Calculations on MoCl5 adsorbed on a full inhibitor layer of (dimethylamino)trimethylsilane (bound by SiMe3(NMe2) + H* → SiC3H9* + C2H7N; 3.3 per nm²), less one molecule per cell, on Si0.5Ge0.5(100), with OH on each dimer's Si and H on its Ge, on alternate sides of the row (1.22 nm² cell, gas at 10 Pa) with transition-state theory on r2SCAN+rVV10 (remark: not checked against measurements; an electron may have moved between the precursor and the surface; one random arrangement of the alloy; with estimated vibrations) yield a base-10 logarithm of the equilibrium fractional coverage of the intact adsorbate at 400 °C, without reactions of -5.0. Calculations on bis(acetylacetonato)dioxomolybdenum adsorbed on a full inhibitor layer of aniline (bound by aniline → C6H6N* + ½ H2; 2.7 per nm²) on pristine W(110) (1.48 nm² cell, gas at 10 Pa) with transition-state theory on rev-vdW-DF2//r2SCAN+rVV10 (remark: not checked against measurements; with estimated vibrations) yield a base-10 logarithm of the equilibrium fractional coverage of the intact adsorbate at 250 °C, without reactions of 0.0.